First-principles data

TiP2O6F2 in P-3m1, +1.5% biaxial strain in the (0001) plane; SevenNet-l3i5+D3(BJ) (machine-learned potential); E_strained − E_unstrained 4.059 meV per atom; mean biaxial stress (tension positive) 3.313 GPa
K2NiF4-type Rb2MgF4 in I4/mmm, No. 139, +2% [100] uniaxial strain; PBEsol; E_strained − E_unstrained 1.361 meV per atom; σ (uniaxial, tension positive) 1.322 GPa
Ga3AlP2Sb2 in P3m1, No. 156, -2% [11-20] uniaxial strain; PET-OMat-S (machine-learned potential); E_strained − E_unstrained 2.744 meV per atom; σ (uniaxial, tension positive) -1.752 GPa
ordered Mg0.5Zn0.5Se in R3m, No. 160, biaxially strained by -2.4% in the (0001) plane; PBEsol; E_strained − E_unstrained 9.885 meV per atom; mean biaxial stress (tension positive) -2.600 GPa